DFT results

tetragonal ordered Cs0.25K0.75Cl2F (I4/mmm); HSE06; ΔE_f -1.40 eV per atom